Task: estimate the HISS result for the (1 0 0) surface of Rh2O3(II)-type Ga₂O₃ (14.7 Å slab).
Answer: VBM depth below vacuum 8.14 eV

Task: estimate the PBEsol result for a nanosheet of Ni₂SeS₃.
Answer: VBM depth below vacuum 5.46 eV

Q: What does HSE06 give for the (11-20) surface of YAgSe2 in P-3m1 (4.0 Å film)?
A: The VBM depth below vacuum is 5.96 eV.

Q: What does PBEsol give for the (1 1 0) surface of In₂AsBi in I-42d (4.6 Å slab)?
A: The VBM depth below vacuum is 4.74 eV.

Q: What does HSE06 give for the (11-20) surface of GaAl₂N₂P in P3m1 (5.0 Å slab)?
A: The VBM depth below vacuum is 5.57 eV.

Q: What does HSE03+SOC give for the (0 0 1) surface of orthorhombic CsO₄I (21.6 Å slab)?
A: The VBM depth below vacuum is 8.43 eV.

Task: estimate the r2SCAN result for the (0 1 0) surface of In₄AlN₅ in Cm (6.9 Å slab).
Answer: VBM depth below vacuum 5.34 eV

Q: What does PBEsol give for the (1 1 0) surface of Ba₂Se₃ in I4₁md (10.7 Å slab)?
A: The VBM depth below vacuum is 4.71 eV.

Task: estimate the PBEsol result for the (100) surface of CaNi2O5 in Pmmn (5.4 Å film).
Answer: VBM depth below vacuum 4.42 eV

Q: What does vdW-DF-cx give for the (010) surface of Sr2SiO4 in Fddd (10.2 Å film)?
A: The VBM depth below vacuum is 4.50 eV.

Task: estimate the r2SCAN result for the (0 1 0) surface of In₂Ga₃P₄As in Cm (4.0 Å slab).
Answer: VBM depth below vacuum 5.64 eV

Task: estimate the HSE06 result for the (1 1 0) surface of cubic double perovskite Ba₂HoTaO₆ (11.9 Å slab).
Answer: VBM depth below vacuum 6.06 eV

Task: estimate the HSE12 result for the (1 1 0) surface of CdSnO₂ in P2₁/m (8.3 Å slab).
Answer: VBM depth below vacuum 5.30 eV

Q: What does TPSS give for the (0 1 0) surface of Cr₂O₃ in Immm (7.7 Å slab) (remark: not the ground state)?
A: The VBM depth below vacuum is 4.20 eV.

Task: estimate the r2SCAN result for the (1 0 0) surface of Ca₂AsH in P4/nmm (8.7 Å slab).
Answer: VBM depth below vacuum 3.05 eV

Task: estimate the PBEsol result for the (0 0 1) surface of ZrSi₂O₆ in C2/c (7.6 Å slab).
Answer: VBM depth below vacuum 6.61 eV